According to r2SCAN+rVV10, the reaction Al* + 3 F* + 3 CF3COOH(g) → Al vacancy + Al(CF3COO)3(g) + 3 HF(g) at a top Al atom (originally bonded to 3 F and 3 O) on F-terminated α-Al₂O₃(0001) (10.2 F/nm²) (1.37 nm² cell of a rebuilt version of the surface) (remark: this method missed its lab check on which materials etch; the surface has many rebuilt forms, and lower ones may exist) has an overall energy of reaction per atom etched of 4.72 eV. At the HSE06-D3(BJ)//r2SCAN+rVV10 level, the reaction Ti* + 4 Htfac(g) → Ti vacancy holding 4 H + Ti(tfac)4(g) (tfac = trifluoroacetylacetonate) at a top Ti atom (originally bonded to 5 O) on (110)-oriented rutile TiO₂ with a bare surface (1.15 nm² slab cell) (remark: r2SCAN+rVV10 missed its lab check on which materials etch; sensitive to the slab's thickness) shows an overall energy of reaction per atom etched of -0.80 eV. According to HSE06-D3(BJ)//r2SCAN+rVV10, the reaction Ga* + 3 F* + 2 PMe3(g) → Ga vacancy + GaF3(PMe3)2(g) at a top Ga atom (originally bonded to 5 F) on a-GaF₃ (1.39 nm² slab cell) (remark: not checked against measurements; one site of one small amorphous model) has an overall energy of reaction per atom etched of 0.27 eV. At the ωB97M-V//r2SCAN+rVV10 level, the reaction Hf* + 4 F* + 2 C2H6(g) → Hf vacancy + HfF2(C2H5)2(g) + 2 HF(g) at a top Hf atom (originally bonded to 6 F; already out on the surface, 6.3 Å from its lattice site) on fluorinated monoclinic HfO2(-111), with 18.3 F per nm² (in a rebuilt form of the surface, 1.31 nm² cell) (remark: r2SCAN+rVV10 missed its lab check on which materials etch; the surface has many rebuilt forms, and lower ones may exist; the surface is metastable, as it has a lower form) shows an overall energy of reaction per atom etched of 7.33 eV.